First-principles data

Formula & Symmetry & System & Method & Phonon thermal conductivity in the a direction inside one 100 nm grain [W/m-K] & Lattice contribution to the thermal conductivity along b within one grain of size 100 nm [W/m-K] & κ$_L$ along c in a single 100 nm grain [W/m-K] \\
\hline
orthorhombic MnKBr$_3$ & Pnma, no. 62 & at 300 K & r2SCAN+U+rVV10 & 0.56 & 1.3 & 0.49 \\
orthorhombic In$_2$Ca$_3$P$_4$ & Pnnm, no. 58 & at 300 K & DFT-r2SCAN & 0.99 & 0.98 & 2.0 \\